Calculations on SrAg2SiS3Se [P1] with DFT (PBEsol) (remark: without LO-TO splitting) yield a maximum zone-center phonon frequency (no LO-TO splitting) of 506 1/cm.
With HSE06 hybrid DFT, we obtain for hexagonal BeZn2STe2 [P63mc] (+1.5% equibiaxial strain in (11-20)) (remark: without LO-TO splitting) a maximum zone-center phonon frequency (no LO-TO splitting) of 572 1/cm.
With DFT (PBEsol), we obtain for hexagonal Sc2PBi [P63/mmc] (under an applied pressure of 1.5 GPa) (remark: without LO-TO splitting) a maximum zone-center phonon frequency (no LO-TO splitting) of 348 1/cm.
Calculations on RbMgH2F [P4/mmm] (+2.25% uniaxial strain along [110]) with DFT (PBEsol) (remark: without LO-TO splitting) yield a maximum zone-center phonon frequency (no LO-TO splitting) of 1054 1/cm.